Calculated properties

PbHg3Te4 in Pm / DFT-HSE06 (remark: doubtful: it includes the strain energy of another functional's geometry) / ΔE relative to the Amm2 configuration: -0.028 meV/atom
Ta2V2CrRh in Cm / DFT-HSE06 (remark: doubtful: it includes the strain energy of another functional's geometry) / ΔE relative to the Amm2 configuration: 18.51 meV/atom
CaY2Au2AgIn3 in #46 / BEEF-vdW (remark: doubtful: it includes the strain energy of another functional's geometry) / ΔE relative to the Amm2 configuration: -4.164 meV/atom
GaAl3P2As2 in Cmm2 / DFT-PBEsol / ΔE relative to the Amm2 configuration: 0.389 meV/atom
GeSn3TeSe3 in Imma, Imma order with 50% unlike pairs / DFT-r2SCAN (remark: doubtful: the cells may differ in a second way, such as a distortion that only some of them made, so their differences needn't come from the stated change) / ΔE relative to the Amm2 configuration: 28.04 meV/atom
ordered Ba0.5Sr0.5ZrO3 in #225 / PET-OMAD-S (machine-learned potential) (remark: doubtful: the cells may differ in a second way, such as a distortion that only some of them made, so their differences needn't come from the stated change) / ΔE relative to the Amm2 configuration: 3.506 meV/atom
ordered Ga0.25Al0.75Sb0.25P0.25As0.5 in #44, Imm2 chemical order, 50% hetero-pairs / r2SCAN+D3(BJ) / ΔE relative to the Amm2 configuration: 16.90 meV/atom
Nb3VAu2 in #12 / DFT-HSE06 (remark: doubtful: it includes the strain energy of another functional's geometry) / ΔE relative to the Amm2 configuration: 0.620 meV/atom